First-principles data

Compound & Space group & Theory & Mean distance from the Mn site to its first shell of neighbours [Å] \\
\hline
Mn$_{2}$Ge$_{2}$Se$_{3}$Te & Pm & rev-vdW-DF2 & 2.961 \\